DFT results

With DFT-r2SCAN, we obtain for La₂Fe₃Si₅ in Ibam an electrons per atom (filled shells, La 5d) of 2.5, a band centre from the Fermi level (filled shells, La 5d) of -2.99 eV, an electrons per atom (filled shells, La 4f) of 0.2, a band centre from the Fermi level (filled shells, La 4f) of -1.92 eV, an electrons per atom (filled shells, Fe 3d) of 6.9 and a band centre from the Fermi level (filled shells, Fe 3d) of -2.30 eV.